DFT results

## AlMe3 adsorbed on Ge(100)-(2×1), with one OH and one H on each dimer, and every OH on the same side of the row, not dissociated, surface concentration 0.78E14 cm-2
r²SCAN+rVV10 results
remark: at best metastable, as a reacted form is lower in r2SCAN+rVV10
shortest adsorbate–surface Al–O distance: 1.92 angstrom
largest change in Al-C bond length on adsorption: 0.042 angstrom

## bare Cu(111), ordered monolayer of the carboxylic acid C13H10O2 (R-COOH → RCOO* + ½ H2, R = biphenyl-4-yl), 5.21 molecules per nm², 2 per cell
rev-vdW-DF2 results
remark: this kind of calculation missed its lab check
d_SAM (top uncoated-surface atom to top adsorbate atom, excl. H): 11.1 angstrom

## bare anatase TiO2(101), ordered monolayer of the thiol C12H23F3S (R-SH → RS* + H*, R = 12,12,12-trifluorododecyl, H* on a surface anion)
rev-vdW-DF2 results
remark: not checked against measurements; a small difference, which magnifies errors; at one density or more, protons moved, so the layer isn't quite the equation's product
differential reaction energy per molecule from 2.58 to 3.45 molecules/nm² (negative = favorable): -1.4 eV
differential reaction energy per molecule from 3.45 to 3.88 molecules/nm² (negative = favorable): -1.6 eV

## W (110), bare, reaction Mo(MeCp)(CO)2(NO) → O* + C8H7MoNO2* (Mo(MeCp)(CO)2(NO) = dicarbonyl(methylcyclopentadienyl)(nitrosyl)molybdenum) at a full inhibitor layer of bis(dimethylamino)dimethylsilane (bound by SiMe2(NMe2)2 → SiC4H12N* + C2H6N*; 1.3 per nm²), less one molecule per cell,, at a gas pressure of 10 Pa, in a 1.48 nm² simulation cell
transition-state theory on optB88-vdW//r²SCAN+rVV10 results
remark: not checked against measurements; an upper limit; with estimated vibrations
log10 of net reaction events per site per second at 150 °C, disregarding competing reactions: 4.2
log10 of net reaction events per site per second at 250 °C, disregarding competing reactions: 4.2
log10 of net reaction events per site per second at 350 °C, disregarding competing reactions: 4.1

## the reaction CH2NH2* → CHNH2* + H* on Al-terminated θ-CuAl2(001)
optB88-vdW//rev-vdW-DF2 results
remark: not checked against measurements
ΔE_r (each adsorbed species calculated separately): -0.11 eV

## amorphous oxide of In and Zn in the atomic ratio 1:5, Zn atom (neighbours O at 1.94, 1.95 and 1.95 Å; nearest metal Zn at 2.81 Å; 2.3 Å from the defect) at an O vacancy (charge +1; the missing O was bonded to 4 Zn; nearest metals Zn at 1.8 Å, Zn at 2.1 Å, Zn at 2.3 Å, Zn at 2.6 Å and Zn at 3.6 Å)
LAK on r²SCAN geometries results
remark: a learned potential made the glass; it may ionize in a larger cell; this form is never the stable one in HSE06
integrated s spin density within the atom's PAW sphere: 0.028 electrons
p contribution to the atom's net spin in its projector augmented-wave (PAW) sphere: 0.034 electrons
d contribution to the atomic spin moment inside the PAW sphere: 0.006 electrons

## amorphous In-Ga-Zn oxide (In:Ga:Zn = 1:2:1), Ga atom (bonded to 4 O at 1.82 to 1.86 Å), defect-free, quenched sample 3
r²SCAN with semicore states results
remark: such values missed their lab check; a learned potential made the glass; the sign means little, as η is near 1
C_Q (e²qQ/h) of ⁷¹Ga: 10.1 MHz

## wurtzite AlN with 8.33% Dy on the cation sublattice, stress-free, Al44Dy4N48 SQS supercell, one configuration
r²SCAN+rVV10 results
V per cation: 21.80 Å3
c/a ratio: 1.588
average internal parameter u: 0.3841